r2SCAN+rVV10 run on monoclinic (P21/c) ZrO2 with Cr on 12.5% of the cation sites and compensating vacancies on 3.12% of the O sites, stress-free, one quasi-random Zr28Cr4O62 cell finished: effective coordination number of Cr = 5.4, mean bond length of Cr = 1.994 Å, effective coordination number of Zr = 6.6, mean bond length of Zr = 2.133 Å, effective coordination number of O = 3.3, mean bond length of O = 2.115 Å